Compound  Symmetry  System  Functional  Remark  Result
sapphire (Al$_2$O$_3$)  -  La–vacancy defect pair (La$_\text{Al}$–V$_\text{O}$), charge +1, spin 1/2, about C1 symmetry, nucleus: O with 4 Al at 1.87 to 1.98 Å, 3.3 Å from the atom with the most spin  hybrid DFT (HSE06)  -  isotropic hyperfine parameter a for ¹⁷O -39.1 MHz; ¹⁷O dipolar hyperfine coupling T (A∥ = a$_{iso}$ + 2T) -6.33 MHz; quadrupolar coupling constant χ of oxygen-17 2.13 MHz; EFG asymmetry parameter η 0.54; net spin within the atom's Voronoi cell 0.057 electrons; PAW-sphere s spin population of the atom 0.004 electrons
rutile GeO$_2$  #136  Cu incorporated on the Ge sublattice (Cu$_\text{Ge}$), charge -2, spin 1/2, about C2h symmetry, nucleus: O with 2 Ge at 1.80 to 1.81 Å and 1 Cu at 2.00 Å, 2.0 Å from the atom with the most spin, mean of 2 alike  hybrid DFT (HSE06)  -  isotropic hyperfine parameter a for ¹⁷O -30.2 MHz; ¹⁷O dipolar hyperfine coupling T (A∥ = a$_{iso}$ + 2T) -6.58 MHz; net spin within the atom's Voronoi cell 0.032 electrons; PAW-sphere s spin population of the atom 0.004 electrons; site-projected net spin of p character (PAW sphere) 0.027 electrons
monoclinic HfO$_2$  #14  Ta–N defect pair (Ta$_\text{Hf}$–N$_\text{i}$), charge +1, spin 1/2, about C1 symmetry, nucleus: O with 1 N at 1.34 Å, 1 Ta at 2.03 Å and 2 Hf at 2.53 to 2.73 Å, part of the defect, 1.34 Å from the atom with the most spin  r2SCAN on HSE06 geometries  this charge is never the stable one; in a test radical the isotropic part was over 25% off the all-electron value  isotropic hyperfine parameter a for ¹⁷O -48.1 MHz; ¹⁷O dipolar hyperfine coupling T (A∥ = a$_{iso}$ + 2T) -60.5 MHz
monoclinic ZrO$_2$  #14  Nb–vacancy defect pair (Nb$_\text{Zr}$–V$_\text{O}$), charge -2, spin 1/2, on the O site with 4 Zr at a mean 2.21 Å, about C1 symmetry, nucleus: O with 3 Zr at 2.04 to 2.17 Å, 3.55 Å from the atom with the most spin  hybrid DFT (HSE06)  -  isotropic hyperfine parameter a for ¹⁷O -6.92 MHz; ¹⁷O dipolar hyperfine coupling T (A∥ = a$_{iso}$ + 2T) -2.81 MHz; net spin within the atom's Voronoi cell 0.026 electrons; PAW-sphere s spin population of the atom 0.001 electrons; site-projected net spin of p character (PAW sphere) 0.013 electrons
beta-Ga2O3  C2/m  Ca on Ga's site next to a vacancy of Ga, charge -1, spin 1/2, on the Ga site with 4 O at a mean 1.84 Å and the Ga site with 6 O at a mean 2.00 Å, about C1 symmetry, nucleus: O with 1 O at 1.30 Å, 1 Ga at 2.18 Å and 1 Ca at 2.37 Å, with the most spin  r2SCAN on HSE06 geometries  in a test radical the isotropic part was over 25% off the all-electron value  isotropic hyperfine parameter a for ¹⁷O -68.3 MHz; ¹⁷O dipolar hyperfine coupling T (A∥ = a$_{iso}$ + 2T) -82.9 MHz
α-quartz SiO$_2$  -  Tc incorporated on the Si sublattice (Tc$_\text{Si}$), charge +1, spin 1, about C2 symmetry, nucleus: O with 1 Si at 1.66 Å and 1 Tc at 1.80 Å, 1.8 Å from the atom with the most spin, mean of 2 alike  hybrid DFT (HSE06)  -  isotropic hyperfine parameter a for ¹⁷O -6.27 MHz; ¹⁷O dipolar hyperfine coupling T (A∥ = a$_{iso}$ + 2T) 6.32 MHz; quadrupolar coupling constant χ of oxygen-17 -5.12 MHz; EFG asymmetry parameter η 0.38; net spin within the atom's Voronoi cell 0.133 electrons; PAW-sphere s spin population of the atom 0.002 electrons
HfSiO$_4$  #141  La–H defect pair (La$_\text{Hf}$–H$_\text{i}$), charge +2, spin 1, about C1 symmetry, nucleus: O with 1 Si at 1.64 Å and 1 Hf at 2.07 Å, 6.67 Å from the atom with the most spin  hybrid DFT (HSE06)  the defect's images may have set the spin's place  isotropic hyperfine parameter a for ¹⁷O -32.4 MHz; ¹⁷O dipolar hyperfine coupling T (A∥ = a$_{iso}$ + 2T) -43.3 MHz; quadrupolar coupling constant χ of oxygen-17 -8.52 MHz; EFG asymmetry parameter η 0.85; net spin within the atom's Voronoi cell 0.526 electrons; PAW-sphere s spin population of the atom 0.012 electrons
cubic Y$_2$O$_3$  -  Si–vacancy defect pair (Si$_\text{Y}$–V$_\text{O}$), charge 0, spin 1/2, on the Y site with 6 O at a mean 2.28 Å, about C1 symmetry, nucleus: O with 1 Si at 1.68 Å and 3 Y at 2.41 to 2.48 Å, 1.68 Å from the atom with the most spin  r2SCAN on HSE06 geometries  this charge is never the stable one; in a test radical the isotropic part was over 25% off the all-electron value  isotropic hyperfine parameter a for ¹⁷O -11.1 MHz; ¹⁷O dipolar hyperfine coupling T (A∥ = a$_{iso}$ + 2T) -7.36 MHz
InGaZnO$_4$ (indium gallium zinc oxide)  #10  Au incorporated on the Ga sublattice (Au$_\text{Ga}$), Ga and Zn ordered in rows, charge -1, spin 1/2, about Cs symmetry, nucleus: O with 1 Au at 2.07 Å and 3 In at 2.17 to 2.21 Å, 2.07 Å from the atom with the most spin  hybrid DFT (HSE06)  -  isotropic hyperfine parameter a for ¹⁷O -41.4 MHz; ¹⁷O dipolar hyperfine coupling T (A∥ = a$_{iso}$ + 2T) -12.7 MHz; quadrupolar coupling constant χ of oxygen-17 -3.23 MHz; EFG asymmetry parameter η 0.03; net spin within the atom's Voronoi cell 0.078 electrons; PAW-sphere s spin population of the atom 0.005 electrons
tetragonal rutile SnO$_2$  -  In–In defect pair (In$_\text{Sn}$–In$_\text{Sn}$), charge +1, spin 3/2, about C1 symmetry, nucleus: O with 1 Sn at 2.13 Å and 2 In at 2.22 to 2.29 Å, with the most spin  hybrid DFT (HSE06)  a lower, rearranged state exists; a state with opposed spins is lower; the ground state is unsure  isotropic hyperfine parameter a for ¹⁷O -16.7 MHz; ¹⁷O dipolar hyperfine coupling T (A∥ = a$_{iso}$ + 2T) -44.2 MHz; quadrupolar coupling constant χ of oxygen-17 -14.1 MHz; EFG asymmetry parameter η 0.20; net spin within the atom's Voronoi cell 0.925 electrons; PAW-sphere s spin population of the atom 0.013 electrons
rutile (TiO$_2$)  -  F–F defect pair (F$_\text{O}$–F$_\text{O}$), charge 0, spin 1, about C2 symmetry, nucleus: O with 3 Ti at 1.89 to 2.03 Å, 2.03 Å from the atom with the most spin, mean of 2 alike  DD-PBE0 on HSE06 geometries  -  isotropic hyperfine parameter a for ¹⁷O 2.52 MHz; ¹⁷O dipolar hyperfine coupling T (A∥ = a$_{iso}$ + 2T) -1.02 MHz; quadrupolar coupling constant χ of oxygen-17 1.26 MHz; net spin within the atom's Voronoi cell 0.011 electrons
wurtzite ZnO  P63mc  Cu on Zn's site next to Mg on Zn's site, charge 0, spin 1/2, about C1 symmetry, nucleus: O with 3 Zn at 1.96 Å and 1 Cu at 2.04 Å, 2.04 Å from the atom with the most spin  r2SCAN on HSE06 geometries  in a test radical the isotropic part was over 25% off the all-electron value  isotropic hyperfine parameter a for ¹⁷O -3.78 MHz; ¹⁷O dipolar hyperfine coupling T (A∥ = a$_{iso}$ + 2T) -4.57 MHz
hexagonal La$_2$O$_3$  -  C incorporated on the O sublattice (C$_\text{O}$), charge 0, spin 1, on the O site with 6 La at a mean 2.73 Å, about C2h symmetry, nucleus: O with 4 La at 2.34 to 2.44 Å, 5.08 Å from the atom with the most spin, mean of 2 alike  r2SCAN on HSE06 geometries  in a test radical the isotropic part was over 25% off the all-electron value  isotropic hyperfine parameter a for ¹⁷O -1.43 MHz; ¹⁷O dipolar hyperfine coupling T (A∥ = a$_{iso}$ + 2T) -0.61 MHz
bixbyite In$_2$O$_3$  -  Zr–F defect pair (Zr$_\text{In}$–F$_\text{i}$), charge +1, spin 1/2, on the In site with 6 O at a mean 2.19 Å, about C1 symmetry, nucleus: O with 4 In at 2.13 to 2.23 Å, 2.62 Å from the atom with the most spin  r2SCAN on HSE06 geometries  a lower, rearranged state exists; in a test radical the isotropic part was over 25% off the all-electron value  isotropic hyperfine parameter a for ¹⁷O -16.8 MHz; ¹⁷O dipolar hyperfine coupling T (A∥ = a$_{iso}$ + 2T) -17.4 MHz
tetragonal SrTiO$_3$  #140  Co incorporated on the Ti sublattice (Co$_\text{Ti}$), charge +1, spin 1, about C1 symmetry, nucleus: O with 1 Co at 1.86 Å, 1 Ti at 2.11 Å and 3 Sr at 2.65 to 2.75 Å, 1.86 Å from the atom with the most spin  r2SCAN on HSE06 geometries  a lower, rearranged state exists; some of the distortion may be the host's own; in a test radical the isotropic part was over 25% off the all-electron value  isotropic hyperfine parameter a for ¹⁷O -0.31 MHz; ¹⁷O dipolar hyperfine coupling T (A∥ = a$_{iso}$ + 2T) 5.55 MHz